Computed values

Crystal; Space group; Case; Method; Remark; Result
gadolinium scandium molybdenum oxide (Gd7ScMo6O30); R-3, rhombohedral; -; r²SCAN+U; the magnetic order is undecided; "site magnetic moment (max.) 6.93 μB; net magnetization 1.06 T; energy by which FM order is favored over the best competing order 0.0 meV per magnetic atom"
Na2Li2Zn15; R-3m; -; r²SCAN; -; bulk modulus 64 GPa
SnGe2Si3; P-3m1, trigonal; -; r²SCAN; -; bulk modulus 75 GPa
Zn3MoO6; R3; -; r²SCAN+U; -; "rigidity modulus 34 GPa; Young's modulus of elasticity 92 GPa"
zirconium indium antimonide (Zr6InSb); Pm-3, cubic; (210)-oriented surface; r²SCAN; -; surface energy per unit area 1.59 J m⁻²
Cu-Al compound Cu12Al17; I-43m, cubic; -; r²SCAN; -; formation energy per atom -0.10 eV/atom
ordered Ga0.5Al0.5N; P3m1, trigonal; -; r²SCAN; -; "calculated density 4.75 g/cm³; energy above the lowest-energy combination of other phases 8 meV/atom; cohesive energy per atom 5.14 eV/atom"
AuSbTe; C2/c, monoclinic; temperature: 300, bands: hse06, carriers: holes, doping: 19; phonons at Γ and the response to a field (r²SCAN+rVV10); -; "low-frequency dielectric constant used as input to AMSET 41.3; ħω_po 13 meV"